Calculated properties

compound  case  functional  remark  ¹¹⁵In nuclear quadrupole coupling constant (C_Q) [MHz]  asymmetry parameter of the nuclear quadrupole interaction
InGaZnO₄ (amorphous, quench rate = 3 K/ps)  In atom (with a share of the trapped electrons; neighbours O at 2.11, 2.21, 2.23 and 2.35 Å; nearest metal Zn at 2.58 Å; 2.5 Å from the defect) at interstitial H (charge -1; as a hydroxyl; nearest metals In at 2.5 Å, In at 2.5 Å, In at 2.7 Å, Zn at 2.8 Å and Zn at 2.8 Å)  r2SCAN  such values missed their lab check, which had only other elements; a learned potential made the glass; it may ionize in a larger cell; metals trap two of the electrons, and in HSE06 such forms are almost never as stable as charge +1; includes a lasting rearrangement of the glass  -320  0.60